DFT results

| formula | space group | case | functional | remark | result | experimental value |
|---|---|---|---|---|---|---|
| hexagonal ordered W0.75Mo0.25Se2 | P-6m2 | - | r2SCAN+rVV10 | - | calculated widest gap near the Fermi level 1.004 eV; calculated gap between filled and empty levels 1.004 eV | - |
| YLuTa2O8 | P2 | Ti substituting for Ta (site 2 of 2), 1 in 4 | WC | - | calculated widest gap near the Fermi level 3.568 eV; calculated gap between filled and empty levels 0.000 eV | - |
| trigonal ordered MoS0.5Se1.5 | P3m1 | - | GGA-PBEsol | - | calculated widest gap near the Fermi level 0.626 eV; calculated gap between filled and empty levels 0.626 eV | - |
| tetragonal ordered Si0.5Sn0.25Ge0.25 | P-4m2 | - | r2SCANh | - | calculated widest gap near the Fermi level 0.735 eV; calculated gap between filled and empty levels 0.735 eV | - |
| rhombohedral MgO | R-3m | neutral lithium interstitial, under -2.4% of biaxial strain in the (111) plane, 32-atom cell | HSE | doubtful: the moment doesn't fit the electron count, so bands are partly filled on this k-mesh | calculated widest gap near the Fermi level 6.082 eV; calculated gap between filled and empty levels 0.000 eV; net spin moment of the cell 0.750 μB; largest spin moment on one atom 0.020 μB | undoped MgO (Fm-3m): band gap 7.77 eV |
| rhombohedral Ga4Al3As7 | R3m | neutral arsenic monovacancy (site 6 of 7), 56-atom cell | B3LYP+D4 | - | calculated widest gap near the Fermi level 0.260 eV; calculated gap between filled and empty levels 0.000 eV | - |
| wittichenite Cu3BiS3 | - | - | HSE | - | calculated widest gap near the Fermi level 1.584 eV; calculated gap between filled and empty levels 1.584 eV | optical gap 1.4 eV (direct forbidden Tauc fit, optical absorption) |
| ordered Sc2S1.5Se1.5 | - | neutral selenium-on-sulfur antisite defect (6-fold site) in a sheet, 20-atom cell | WC | - | calculated widest gap near the Fermi level 1.483 eV; calculated gap between filled and empty levels 1.483 eV | - |